Simulation summary

Ag2PdO2 (C2/m), neutral O vacancy, 35-atom cell by RS-DDH => calculated largest energy gap near the Fermi level 1.155 eV, calculated gap between the highest occupied and lowest unoccupied levels 1.155 eV
(100)-oriented ordered LaSe₀.₈S₀.₂ surface (I4/mmm), 4.2-Å-thick slab by GGA-PBEsol => specific surface energy 1.03 J/m2
V₂TaN (C2/m) by r²SCAN => cell volume per atom 12.4 Å^3/atom
Al₂GaPt₄Y (R3̄m), point defect Pb_Ga, 1/4 substitution by r²SCAN+rVV10 (remark: doubtful: it includes the strain energy of another functional's geometry) => ΔE_sub 3.09 eV